| formula | system | theory | remark | result |
|---|---|---|---|---|
| amorphous HfO2 with 6.7 OH per nm² | reaction C4H12NOSi* + H2O → C4H13NOSi + OH* at a full inhibitor layer of bis(dimethylamino)dimethylsilane (bound by SiMe2(NMe2)2 + H* → SiC4H12N* + C2H7N; 1.7 per nm²), 1.19 nm² cell | HSE06-D3(BJ)//r²SCAN+rVV10 | r2SCAN+rVV10 missed its lab check on layers' densities and losses; one patch of a glass that a learned potential made | activation barrier (from the adsorbed state) 0.62 eV; transition-state energy (relative to the separated reactants) 0.02 eV; reaction energy (from the separated reactants to the adsorbed products) -0.01 eV; reaction energy (from the separated reactants to the separated products) 1.14 eV; desorption energy of the gaseous product 1.16 eV |
| α-cristobalite SiO2(101) with 4.9 single silanols per nm² | etch step (*NH)2(*O)SiF + HF(g) → (*NH)2SiF2 + *OH (HF breaking the Si-O back bond; NH in place of two of the site's O neighbours), 1.63 nm² cell | RPBE//r²SCAN+rVV10 | r2SCAN+rVV10 missed its lab check on barriers | activation barrier (from the adsorbed state) 1.96 eV; transition-state energy (relative to the separated reactants) 1.59 eV; reverse barrier 1.44 eV |
| GaN (112̄0) surface, otherwise clean | reaction H2(g) + Cl* → H* + HCl(g) (exchange with a surface group; the molecule's H atom bonds to the surface group's Cl atom, and the rest of the molecule stays on the surface) at a surface Ga atom, a neighbouring N bears H, 1.14 nm² cell | RPBE//r²SCAN+rVV10 | not checked against measurements; the saddle covers only part of the step | activation barrier (from the adsorbed state) 1.11 eV; transition-state energy (relative to the separated reactants) 1.19 eV; reverse barrier (from an intermediate) 0.71 eV; overall barrier (largest rise from any state to a later one, desorption included) 1.19 eV |
| clean Si(111)-2×2 with adatoms | reaction H2O(g) → OH* + H* (dissociative adsorption; OH goes to the Si adatom and H to the Si rest atom) at an adatom and the nearest rest atom (bare Si and bare Si), 1.54 nm² cell | r²SCAN+rVV10 | this method missed its lab check on barriers | activation barrier (from the adsorbed state) 0.16 eV; transition-state energy (relative to the separated reactants) -0.20 eV; reverse barrier 2.35 eV |
| clean Si(001)-(2×1) capped with a single atomic layer of Ge | reaction As (adatom) + Ge (top layer) → As (top layer) + Ge (adatom) (an adatom's exchange into the top layer), 2.36 nm² cell | RPBE//r²SCAN+rVV10 | not checked against measurements | activation barrier 0.64 eV; reverse barrier 0.97 eV |
| H-covered 4H-SiC(0001) | reaction SiH3(g) + H* → SiH4(g) (abstraction by a radical) at a surface Si atom, 0.98 nm² cell | RPBE//r²SCAN+rVV10 | r2SCAN+rVV10 missed its lab check on barriers; a barrierless path may exist | activation barrier (from the adsorbed state) 0.18 eV; transition-state energy (relative to the separated reactants) 0.24 eV; reverse barrier (from the adsorbed products) 0.36 eV; overall barrier (largest rise from any state to a later one, desorption included) 0.24 eV |
| bare α-MoO3(010) | ligand transfer O* + CF4 → O-CF3* + F*, which hands F to a top Mo atom (originally bonded to 6 O), 1.29 nm² cell | HSE06-D3(BJ)//r²SCAN+rVV10 | not checked against measurements; the slab may be too thin | activation barrier (from the adsorbed state) 3.57 eV; transition-state energy (relative to the separated reactants) 3.46 eV; reverse barrier 2.75 eV; overall barrier (largest rise from any state to a later one) 3.57 eV |
| Ru(0001) (clean surface) | reaction Hf(NMe2)4 → C8H23HfN4* + H* (by C-H scission; Hf(NMe2)4 = tetrakis(dimethylamido)hafnium) at a full inhibitor layer of CF3COOH (bound by CF3COOH → C2O2F3* + ½ H2; 6.3 per nm²), 1.57 nm² cell | rev-vdW-DF2//r²SCAN+rVV10 | not checked against measurements; a higher saddle may lie on the way; other bonds change too; the adsorbed precursor is ionized, so this holds only at about one per cell; the inhibitors move aside, over an unknown barrier | activation barrier (from the adsorbed state) 3.51 eV |